Within DFT (r2SCAN), LaTh4As5 (C2/m) is found to have a formation energy of -1.7 eV per atom.
TaNb2B2 (#127) (wavelength: 633, thickness: 10) was studied in DFT (r2SCAN), where its yellowness b* equals 2, its chroma C* equals 2, its share of sunlight that a flat surface absorbs equals 43 %, its transmittance of daylight through a film 10 nm thick equals 19 %, its width of the hyperbolic range of photon energy equals 0.00 eV and its contrast of the reflectance between polarisations at 633 nm equals 9 points.
chalcopyrite ZnSiP2 was studied in DFT (r2SCAN), where its shear modulus equals 60 GPa and its Young's modulus equals 148 GPa.
Y2Rh3In (#166) was studied in DFT (r2SCAN), where its root-mean-square Fermi velocity equals 4.43 10⁵ m/s, its plasma frequency along a equals 3.22 eV, its plasma frequency along b equals 3.22 eV and its plasma frequency along c equals 4.72 eV.